First-principles data

With r2SCAN, we obtain for CsTbTe4(001) surface (P4/nbm, no. 125) a γ_surf of 0.2 J/m^2.
With r²SCAN+rVV10, quasi-harmonic to first order, we obtain for ClInS (Pmmn, no. 59) a r²SCAN orientation-averaged coefficient of linear thermal expansion at room temperature of 17.5 ppm/°C, a linear thermal expansivity α averaged from 300 K to 1000 K using the r2SCAN meta-GGA of 18.1 ppm/°C, an average Grüneisen parameter at room temperature (r2SCAN) of 0.77 and a thermal pressure coefficient αK_T at room temperature calculated with r²SCAN of 1.24 MPa/K.
Calculations on GeLiZn (Imm2, no. 44) with r2SCAN yield a crystallographic density Dx of 4.88 g/cm³, a formation energy ΔEcp relative to the most competing phases of 50 meV atom⁻¹, a cohesive energy of 2.53 eV atom⁻¹ and a total density of states (TDOS) at EF of 0.17 per eV per atom.
With r2SCAN, we obtain for B2Ca3O6 (R-3c, no. 167) an electronic dielectric constant of 3.01, a min ω_opt(Γ) of 78 cm⁻¹ and a wavenumber of the highest vibrational mode at the Brillouin zone center with TO–LO splitting of 1370 cm⁻¹.
Calculations on BeGe2MgP4 (I-4, no. 82) with B3LYP yield a static relative permittivity of 10.
Calculations on testibiopalladite (PdSbTe) with G0W0@r²SCAN yield an excited-electron lifetime at 2 eV from one-shot GW of 7.1 fs, a G0W0 electron inelastic scattering length at 2 eV of 2.14 nm, a G0W0 electron inelastic scattering length at 5 eV of 1.4 nm, a τh at 2 eV (G₀W₀) of 9.6 fs and a hot-hole inelastic mean free path λh at 2 eV from one-shot GW of 3.1 nm.
Calculations on TiW7 (P4/mmm, no. 123) with r2SCAN yield a λ⟨ω²⟩ (r2SCAN) of 88 meV² and a logarithmic average phonon frequency ω_log in r2SCAN of 19.8 meV.
Calculations on BK2LiO3(001) surface (C2, no. 5) with r2SCAN yield a γ_surf of 0.4 J/m^2.